Computed values

When a C atom (bonded to O and Co; C-O 1.17 Å, C-Co 1.74 Å; one of 2 alike) of intact adsorbed dicobalt hexacarbonyl tert-butylacetylene on bare α-Al2O3(0001) (coverage 0.73 per nm²) is calculated with r2SCAN ΔSCF on r2SCAN+rVV10 geometries (remark: not checked against measurements; a bond of the surface opens), the initial-state part of the C 1s shift (relative to C bonded to O and Co in gaseous CCTBA, a mean over 6 such atoms) is 1.44 eV.